compound, symmetry, functional, remark, enthalpy of formation [eV atom⁻¹]
Fe2Co3Pt2, C2/m, PET-OMat-S (machine-learned potential), -, -0.07
Sr2Au2Sb, Immm, r2SCAN+SOC, -, -0.88
Au2Cu2Sn3Bi, P3m1, PBEsol, -, -0.10
Zr5Se5O3, Cm, r2SCAN, -, -2.18
alpha-RuP4, -, r2SCAN, -, -0.51
YZn2Ga2, P4/nmm, r2SCAN, -, -0.51
LaCuS2, P3m1, MACE-MPA-0 (machine-learned potential), -, -1.37
La2CoIr5Rh4, Immm, PBEsol, -, -0.27
LaY5Ir2O14, C2/m, PBEsol, -, -2.75
TiCuB, Cmcm, PBEsol, -, -0.65
Sc2Zr2O7, C2/m, r2SCAN+rVV10, doubtful: it includes the strain energy of another functional's geometry, -3.70
Ag4In, I4/m, PBEsol, -, -0.06
Sr2FeNbO6, P21/c, PBEsol, not the ground state, -2.61
Ba2GeO4, P21/m, HSE06, -, -2.54
IrBiO4, P21/c, N12, doubtful: it includes the strain energy of another functional's geometry, -0.92
ScZr2Bi, Cmcm, PET-OMAD-S (machine-learned potential), -, -0.43
W5Ta2Mo2, Immm, PBEsol, -, -0.11
La2Rh2In, Cmce, r2SCAN, -, -0.78
La3Co2Ge4, C2/m, SevenNet-0 (machine-learned potential), -, -0.72
CdAl4SbAs2PSe, Pm, r2SCAN+D3(BJ), doubtful: it includes the strain energy of another functional's geometry, -0.55
Ag2Al2S3Te, C2, r2SCAN, -, -0.77
CaGa2Al2, P4/nmm, PET-OMat-S (machine-learned potential), -, -0.31
Zr3Ga3Al, C2/m, MS-B86bl, doubtful: it includes the strain energy of another functional's geometry, -0.66
TaNb2Si6, C222, MS-B86bl, doubtful: it includes the strain energy of another functional's geometry, -0.50